Computed values

## cubic W (Im-3m), Ti in solid solution
optB86b-vdW on r2SCAN geometries results
remark: the same calculation in r2SCAN missed its lab check on differences between solutes
activation energy for vacancy-mediated diffusion at equilibrium, referenced to the most stable site: 5.17 eV

## Ti (P63/mmc), dissolved Si
optB86b-vdW on r2SCAN geometries results
remark: the same calculation in r2SCAN missed its lab check on differences between solutes
activation energy for vacancy-mediated diffusion at equilibrium, referenced to the most stable site: 3.17 eV

## hexagonal Re (P6_3/mmc), Si in solid solution
RPBE on r2SCAN geometries results
remark: the same calculation in r2SCAN missed its lab check on differences between solutes
activation energy for vacancy-mediated diffusion at equilibrium, referenced to the most stable site: 4.29 eV

## hexagonal Hf (P6_3/mmc), Ru in solid solution
RPBE on r2SCAN geometries results
remark: the same calculation in r2SCAN missed its lab check on differences between solutes
activation energy for vacancy-mediated diffusion at equilibrium, referenced to the most stable site: 2.85 eV

## hexagonal Os (P6_3/mmc), Si in solid solution
PBEsol on r2SCAN geometries results
remark: the same calculation in r2SCAN missed its lab check on differences between solutes
activation energy for vacancy-mediated diffusion at equilibrium, referenced to the most stable site: 5.61 eV

## hexagonal Zr (P6_3/mmc), W in solid solution
RPBE on r2SCAN geometries results
remark: the same calculation in r2SCAN missed its lab check on differences between solutes
activation energy for vacancy-mediated diffusion at equilibrium, referenced to the most stable site: 2.69 eV

## hexagonal Ru (P6_3/mmc), Ni in solid solution
optB86b-vdW on r2SCAN geometries results
remark: the same calculation in r2SCAN missed its lab check on differences between solutes
activation energy for vacancy-mediated diffusion at equilibrium, referenced to the most stable site: 4.81 eV

## cubic Ta (Im-3m), Si in solid solution
PBEsol on r2SCAN geometries results
remark: the same calculation in r2SCAN missed its lab check on differences between solutes
activation energy for vacancy-mediated diffusion at equilibrium, referenced to the most stable site: 3.61 eV

## Cu (Fm-3m), dissolved Ir
RPBE on r2SCAN geometries results
remark: the same calculation in r2SCAN missed its lab check on differences between solutes
activation energy for vacancy-mediated diffusion at equilibrium, referenced to the most stable site: 2.32 eV

## Nb (Im-3m), dissolved Ru
RPBE on r2SCAN geometries results
remark: the same calculation in r2SCAN missed its lab check on differences between solutes
activation energy for vacancy-mediated diffusion at equilibrium, referenced to the most stable site: 4.00 eV